First-principles data

m-HfO2, P_Hf, charge +1, atom: Hf with 6 O at 1.97 to 2.24 Å, 4.0 Å from the defect / r²SCAN / ground-state Bader charge of Hf 2.61 e / Bader charge difference Δq of Hf (defective minus pristine crystal) -0.04 e